Calculated properties

- Ir₄Sr₃Si₄ (#71): r²SCAN Drude plasma frequency 3.25 eV, r.m.s. Fermi speed 5.25 ×10⁵ m/s, interconnect figure of merit ρλ 26.7 ×10⁻¹⁶ Ω m², lowest plasma frequency ωp 2.00 eV, max. plasma freq. 4.65 eV, resistivity × MFP along the best axis 14.4 ×10⁻¹⁶ Ω m²
- Y6BiP2Se3 (C2/m): r2SCAN+rVV10 Drude plasma frequency 3.09 eV, r.m.s. Fermi speed 5.38 ×10⁵ m/s, interconnect figure of merit ρλ 29.7 ×10⁻¹⁶ Ω m², lowest plasma frequency ωp 2.39 eV, max. plasma freq. 3.58 eV, resistivity × MFP along the best axis 22.9 ×10⁻¹⁶ Ω m²
- Hg₂Pt (#123): r²SCAN Drude plasma frequency 6.48 eV, r.m.s. Fermi speed 11.1 ×10⁵ m/s, interconnect figure of merit ρλ 13.4 ×10⁻¹⁶ Ω m², lowest plasma frequency ωp 5.58 eV, max. plasma freq. 6.88 eV, resistivity × MFP along the best axis 12.0 ×10⁻¹⁶ Ω m²
- Ni₂LaSrP₂ (#164): r²SCAN Drude plasma frequency 3.57 eV, r.m.s. Fermi speed 5.42 ×10⁵ m/s, interconnect figure of merit ρλ 21.6 ×10⁻¹⁶ Ω m², lowest plasma frequency ωp 0.82 eV, max. plasma freq. 4.33 eV, resistivity × MFP along the best axis 14.8 ×10⁻¹⁶ Ω m²